First-principles data

DFT-r2SCAN gives an O atom (bonded to 2 In, 1 Ga and 1 Zn; 2.67 Å from the defect) at an O vacancy holding one H (charge -1; as H on metal; the missing O was bonded to 2 In and 1 Ga; nearest metals Ga at 1.6 Å, In at 1.7 Å, In at 2.4 Å, Zn at 3.3 Å and Zn at 3.7 Å) in amorphous In-Ga-Zn oxide (In:Ga:Zn = 5:1:6) (remark: not checked against measurements; a learned potential made the glass; it may ionize in a larger cell; metals trap two of the electrons, and in HSE06 such forms are almost never as stable as charge +1; without the cell's charged background, about 0.2 eV higher per unit of positive charge; with the core hole its sign may differ) an initial-state O 1s core-level binding energy shift relative to the O average in the defect-free film of -0.04 eV and an initial-state O 1s core-level shift (CLS) from the same atom's binding energy in the pristine structure of -0.14 eV. HSE06 on r2SCAN+rVV10 geometries gives cubic zinc-blende GaN with 8.33% of the cations substituted by Li and 16.7% by Si (zero pressure, one Ga36Si8Li4N48 SQS) (remark: this method missed its lab check) a calculated Eg (counting any defect levels) of 1.85 eV. rev-vdW-DF2 gives an ordered monolayer of the phosphonic acid C7H9O3P (R-PO(OH)2 → RPO3H* + H*, R = benzyl, H* on a surface anion) on clean anatase TiO2(101) surface (remark: this kind of calculation missed its lab check; at one density or more, protons moved, so the layer isn't quite the equation's product) a surface coverage that minimizes the energy per molecule (out of 2.58, 3.45 and 5.17) of 2.58 molecules/nm². PBEsol + defect scattering theory predicts that O at a vacancy of Pd near Pd on Al's site in Pd2Al3 intermetallic (P-3m1) (on one Al 2d site) (remark: not checked against measurements) has an isotropic average of the dilute-limit defect resistivity per at.% of 28.1 μΩ cm per at.%. DD-PBE0 on HSE06 geometries predicts that an Al-for-Hf substitution adjacent to a F-for-O substitution in HfZrO4 (HZO) (Pc) (polar orthorhombic phase, Hf and Zr in alternate (001) planes, charge -1, spin 1/2, on the O site with 2 Hf and 1 Zr at a mean 2.11 Å, about C1 symmetry, nucleus: Zr with 7 O at 2.07 to 2.26 Å, 3.52 Å from the atom with the most spin) (remark: not checked against measurements) has a quadrupole interaction constant eQV_zz/h for zirconium-91 of -29.5 MHz. DFT-PBEsol gives the band of the Si-N stretch of NH2 bonded to Si (one mode per cell) at the reacting site after the step N-H* + SiMe3Cl → N-SiMe2Cl* + CH4 on β-Si3N4(0001) with 6.0 NH2/nm² and 6.0 NH/nm² (cell area 1.5 nm²) (remark: not checked against measurements; the product may have lower forms) a surface-normal component of the infrared intensity per cell of 8.6 km/mol. DFT-r2SCAN predicts that BN (boron nitride) (P63mc) (wurtzite phase, under uniaxial tensile stress in the [0001] direction) has a minimum eigenvalue of the acoustic tensor at 7.5% tensile strain of 209.8 GPa. DFT-HSE06 gives polar orthorhombic (Pca21) Hf0.5Zr0.5O2 with Gd on 6.25% of the cation sites, Ti on 3.12% of the cation sites and compensating vacancies on 1.56% of the O sites (stress-free, one quasi-random Zr15Hf14Gd2TiO63 cell) a mean static relative permittivity at constant strain of 25.6, a low-frequency dielectric constant along [100], the long axis, at constant strain of 20.4, an εb at fixed strain (static) of 25.8 and a static dielectric constant parallel to the polarization axis c at constant strain of 30.8. ωB97M-V/SMD//B3LYP-D4 predicts that the aqueous HfF3-OHf(OH)3 + HF + H3O⁺ reaction (Hf–O cleavage, HfO2 cluster model) (via initial addition of the incoming ligand to the metal, 1 M etchant as a preformed complex, 3 added explicit waters) (remark: this method missed its lab check; a structure keeps a stray imaginary mode; includes the metal's uptake of water; the metal may hold too few waters; forms with a further bridge, which can be much lower, were left out) has a reactant complex (RC) electronic energy relative to infinitely separated reactants of -246.5 kJ mol⁻¹. DFT-r2SCAN predicts that the Si→W substitution at the coincident-site-lattice interface of C54 TiSi2(001) and body-centered cubic Ta(110) (substituting for Si 2.5 Å from the interface plane, one solute atom per 1.18 nm², matched at 6:15 surface cells, rotated by 10.7°, Ta strained by 1.6% and 0.2%, with a the shortest axis and c the longest) (remark: not checked against measurements; an idealized interface, with no sites tried inside the Ta) has an impurity segregation energy with respect to a substitutional lattice site in bulk TiSi2 (negative if bound) of -1.92 eV. optB86b-vdW on r2SCAN geometries gives an Os-for-Ru substitution in RuSi (ruthenium monosilicide) (Pm-3m) (rich limits from the elemental reference phases or the onset of spontaneous vacancy formation, neglecting secondary compound phases) (remark: not checked against measurements) a solution energy of Os under Ru-rich conditions, relative to bulk Os of 0.03 eV and a solution energy of Os under Si-rich conditions, relative to bulk Os of -0.58 eV. RPBE//r2SCAN+rVV10 predicts that the reaction Ga(NMe2)2* + F* + Ga(NMe2)3(g) → Ga(NMe2)3* + GaF(NMe2)2(g) at a top Ga atom (originally bonded to 3 N and 3 F) on GaN(0001), with three F for every four top Ga atoms (1.40 nm² cell) (remark: not checked against measurements; a state may be metastable; includes a rearrangement of the surface; the polar slab has an unscreened field) has a reaction energy of the ligand's uptake of 1.54 eV.